Simulation summary

r²SCAN gives the Σ19 [1-10](331) symmetric tilt boundary in face-centred cubic Ir a radius of the largest interstitial hole, to the nearest nucleus of 2.14 Å.

r²SCAN gives the fcc Al Σ13(320)[001] STGB a radius of the largest interstitial hole, to the nearest nucleus of 2.29 Å.

r²SCAN gives the (201)[010] symmetric tilt grain boundary in WSi2 with the C11b structure (remark: a lower structure may exist) a radius of the largest interstitial hole, to the nearest nucleus of 2.26 Å.

r²SCAN gives the Σ51 [1-10] symmetrical tilt boundary on the (551) plane in f.c.c. gold (remark: a lower structure may exist) a radius of the largest interstitial hole, to the nearest nucleus of 2.26 Å.

r²SCAN predicts that the Σ87 (11 -7 2)[11-2] symmetric tilt grain boundary in bcc Ta (remark: may depend on the cell's size) has a radius of the largest interstitial hole, to the nearest nucleus of 2.11 Å.

r²SCAN gives the Σ85 (11 7 0)[001] symmetric tilt grain boundary in bcc W a radius of the largest interstitial hole, to the nearest nucleus of 2.08 Å.

r²SCAN gives hcp Ru asymmetric GB, 80°, (-8 5 3 1)/(1 3 -4 -11) a radius of the largest empty sphere, measured to the nearest nucleus of 2.05 Å.

r²SCAN gives the Σ43 (335)[1-10] symmetric tilt grain boundary in CsCl-type RuAl (remark: may depend on the cell's size) a radius of the largest interstitial hole, to the nearest nucleus of 2.16 Å.

r²SCAN gives the Σ11(113)[1-10] symmetric tilt boundary in an fcc Cu bicrystal a radius of the largest interstitial hole, to the nearest nucleus of 1.92 Å.

r²SCAN predicts that the Σ75 (7-51)[11-2] symmetric tilt grain boundary in CsCl-type NiAl (remark: may depend on the cell's size) has a radius of the largest interstitial hole, to the nearest nucleus of 2.08 Å.

r²SCAN predicts that the (11-25) twin boundary in WC-type TaN has a radius of the largest interstitial hole, to the nearest nucleus of 2.11 Å.

r²SCAN gives the Σ5 (430)/(100)[001] asymmetric tilt grain boundary in fluorite CoSi2 (remark: may include another fault beside the boundary; a lower structure may exist) a radius of the largest interstitial hole, to the nearest nucleus of 2.43 Å.

r²SCAN gives the Σ85 (760)[001] symmetric tilt grain boundary in fcc Rh (remark: a lower structure may exist; may depend on the cell's size) a radius of the largest interstitial hole, to the nearest nucleus of 2.09 Å.

r²SCAN gives the asymmetric 22.6° grain boundary (13 -11 3)/(7 13 -9) (Σ13) in bcc Mo a radius of the largest empty sphere, measured to the nearest nucleus of 2.13 Å.